Calculated properties

Within harmonic transition-state theory on rev-vdW-DF2, the reaction Ru(PhEt)(chd)* → Ru(PhEt)* + chd* on Ru(10-15) precovered with 1.2 PhEt per nm² (1.69 nm² cell, PhEt: ethylbenzene, chd: 1,3-cyclohexadiene) (remark: this method missed its lab check on clean surfaces' barriers; an adsorbate's ring lies on the surface, and has nearly left its metal; close to its periodic image, so may depend on the cell's size; may be too fast, as any rise to the separated fragments isn't counted) is found to have a log10 of the rate constant of the forward reaction in s⁻¹ at 200 °C of 7.4, a log10 of the rate constant of the forward reaction in s⁻¹ at 300 °C of 8.4 and a log10 of the rate constant of the forward reaction in s⁻¹ at 400 °C of 9.0.
dissociation of adsorbed Al(CH3)Cl into Al(CH3)* and Cl* on Al-terminated Ni2Al3(10-11) was studied in harmonic transition-state theory on rev-vdW-DF2 (remark: this method missed its lab check on barriers), where its log10 of the rate constant of the forward reaction in s⁻¹ at 200 °C equals 12.2, its log10 of the rate constant of the forward reaction in s⁻¹ at 300 °C equals 12.3, its log10 of the rate constant of the forward reaction in s⁻¹ at 400 °C equals 12.3 and its lg(k_rev/s⁻¹) at 300 °C, site-normalised, unit coverages equals 8.0.